Simulation summary

Cs3NaPt2(CN)8·3H2O (space group C2/c) / r2SCAN+rVV10 / electric field gradient V_zz at Na: -1.11 ×10²¹ V/m² / (V_xx − V_yy)/V_zz at the Na site: 0.53 / unsigned quadrupole coupling constant (QCC) of Na: 2.79 MHz / highest zero-field quadrupole resonance frequency of the Na nuclei: 1.46 MHz
BaLaZn4 (space group No. 191) / r²SCAN / Fermi-level DOS projected onto Ba 5d orbitals (per eV per Ba atom): 1.20 / Fermi-level DOS projected onto La 5d orbitals (per eV per La atom): 1.60 / Fermi-level DOS projected onto La 4f orbitals (per eV per La atom): 0.25 / Fermi-level DOS projected onto Zn 3d orbitals (per eV per Zn atom): 0.008